Calculated properties

crystal, symmetry, case, theory, remark, result
orthorhombic O₇TeV₂, P2₁2₁2₁, -, DFT (r2SCAN), -, theoretical bandgap energy 3.2 eV
trigonal Cu₃I₆Tm, P3̄1m, -, r²SCANh, 4f levels left out, theoretical minimum vertical gap between the valence and conduction bands 2.71 eV; theoretical fundamental gap including spin–orbit effects 2.21 eV
(310)-oriented tetragonal ordered Mg₀.₈Cd₀.₂O surface, I4/m, -, DFT (r2SCAN), -, surface energy γ 0.9 J m⁻²
tetragonal Ag₃Al₂Mg₇Te₁₂, I4̄2m, -, DFT (r2SCAN), -, heat of formation -0.7 eV atom⁻¹
Sc8C4N, R-3m, -, DFT (r2SCAN), -, net magnetization 0.1 μ_B/atom
ZrTaRu2, P4/mmm, (101) surface, DFT (r2SCAN), -, work function 4.0 eV
hexagonal Bi₂P₃Ta₄, P6₃/mmc, -, r²SCAN+D4, -, mass density 11.63 g/cm3; decomposition energy ΔE_d (compound minus competing phases) 151 meV atom⁻¹; D(E_F) 0.40 per eV per atom
(101)-oriented tetragonal Ac₂AgLiO₄ surface, P4/mmm, -, DFT (r2SCAN), -, surface energy γ 0.8 J m⁻²
rhombohedral BiInNa₂Te₄, R3̄m, -, r²SCAN+rVV10, -, mass density 5.90 g/cm3; decomposition energy ΔE_d (compound minus competing phases) 20 meV atom⁻¹; crystal binding energy relative to isolated atoms 2.85 eV atom⁻¹
orthorhombic B₄LaW, Pbam, -, DFT (r2SCAN), -, electronic dielectric permittivity ε_el (r2SCAN meta-GGA) 27.46
monoclinic Al₂Bi₂CaMn₄O₁₆Pb, Pm, -, r²SCAN+U+rVV10, -, shear modulus 56 GPa; Young's modulus E 146 GPa
pseudobrookite O₅Sc₂Ti, -, -, DFT (r2SCAN), -, mass density 3.62 g/cm3; decomposition energy ΔE_d (compound minus competing phases) 8 meV atom⁻¹; crystal binding energy relative to isolated atoms 7.01 eV atom⁻¹
cubic Ni₂₃Y₆, Fm3̄m, -, DFT (r2SCAN), -, shear modulus 58 GPa; Young's modulus E 153 GPa
tetragonal ordered Mg₀.₂Hg₀.₄Cd₀.₄Te, I4̄m2, -, r²SCAN+rVV10, -, mean atomic volume 34 Å^3/atom
rhombohedral Ag₇Cl₄₂LiRb₁₃Tb₇, R3, -, r²SCAN+rVV10, 4f moments left out, net magnetization 0.0 μ_B/atom
monoclinic Cl₅HTi₃, Cm, -, rev-vdW-DF2, -, mean atomic volume 18 Å^3/atom